Calculated properties

Task: estimate the HISS result for a pair made of B substituting for C and Mg substituting for Si in 4H-SiC (on the quasi-cubic site of C and the quasi-cubic site of Si, net spin 1 μB at charge -2 and 0 μB at charge -3) (remark: the pair isn't bound at some charges; such values missed their lab check).
Answer: photoluminescence linewidth at 0 K for recombination of a valence-band hole with the defect in charge state -3 0.43 eV

Task: estimate the HSE06 result for a pair made of a substitutional B atom and the vacancy in C in Fd-3m (M_tot = 0 μ_B at q = +1, M_tot = 1 μ_B at q = 0) (remark: such values missed their lab check).
Answer: spectral width of the emission at T = 0 K (e⁻ capture, initial q = +1) 0.23 eV and photoluminescence linewidth at 0 K for recombination of a valence-band hole with the defect in charge state 0 0.24 eV

Q: What does r²SCAN give for a pair made of F substituting for O and an O-site vacancy in alpha-Al2O3 (total magnetization (μB): 0 for q = +3, 1 for q = +2, metastable minimum for q = +3) (remark: the pair isn't bound at some charges; such values missed their lab check)?
A: The spectral width of the emission at T = 0 K (e⁻ capture, initial q = +3) is 0.75 eV.

Q: What does DD-r2SCAN give for a pair made of Y substituting for Zr and an O-site vacancy in HfZrO4 in Pc (O position, neighbour shell 1 Hf + 2 Zr averaging 2.11 Å, spin moment 0 μB at q = +1, 1 μB at q = 0) (remark: the host also self-traps holes; such values missed their lab check)?
A: The photoluminescence linewidth at 0 K for recombination of a valence-band hole with the defect in charge state 0 is 0.52 eV.

Q: What does HISS give for As on N's site next to As on N's site in wurtzite GaN in P63mc (net spin 1 μB at charge +1 and 0 μB at charge 0) (remark: such values missed their lab check)?
A: The spectral width of the emission at T = 0 K (e⁻ capture, initial q = +1) is 0.39 eV and the photoluminescence linewidth at 0 K for recombination of a valence-band hole with the defect in charge state 0 is 0.35 eV.

Task: estimate the r²SCAN result for a pair made of As substituting for Si and Zr substituting for Si in alpha-quartz SiO2 (M_tot = 1 μ_B at q = 0, M_tot = 0 μ_B at q = -1) (remark: one charge is never the lowest (negative U); such values missed their lab check).
Answer: spectral width of the emission at T = 0 K (e⁻ capture, initial q = 0) 0.64 eV and photoluminescence linewidth at 0 K for recombination of a valence-band hole with the defect in charge state -1 0.56 eV

Task: estimate the HSE06 result for a pair made of Nb substituting for Hf and a H interstitial defect in monoclinic HfO2 (M_tot = 0 μ_B at q = 0, M_tot = 1 μ_B at q = -1) (remark: the host also self-traps holes; such values missed their lab check).
Answer: photoluminescence linewidth at 0 K for recombination of a valence-band hole with the defect in charge state -1 0.52 eV

Task: estimate the HSE06 result for a pair made of a substitutional Bi atom and a substitutional Sb atom in Si (M_tot = 0 μ_B at q = +2, M_tot = 1 μ_B at q = +1) (remark: the pair isn't bound at some charges; such values missed their lab check).
Answer: spectral width of the emission at T = 0 K (e⁻ capture, initial q = +2) 0.04 eV and photoluminescence linewidth at 0 K for recombination of a valence-band hole with the defect in charge state +1 0.06 eV

Q: What does r²SCAN give for C on Si's site next to a vacancy of N in beta-Si3N4 in P63/m (on the N site with 3 Si neighbours at a mean 1.74 Å, net spin 1 μB at charge -2 and 0 μB at charge -3, in a metastable form at charge -2) (remark: it has rearranged away from the named sites; the same atoms are lower as another defect; such values missed their lab check)?
A: The spectral width of the emission at T = 0 K (e⁻ capture, initial q = -2) is 0.52 eV and the photoluminescence linewidth at 0 K for recombination of a valence-band hole with the defect in charge state -3 is 0.64 eV.

Q: What does HISS give for Co substituting for Mg in MgO (total magnetization (μB): 2 for q = +1, 3 for q = 0, metastable minimum for q = +1) (remark: a lower electronic state was found; such values missed their lab check)?
A: The spectral width of the emission at T = 0 K (e⁻ capture, initial q = +1) is 0.85 eV.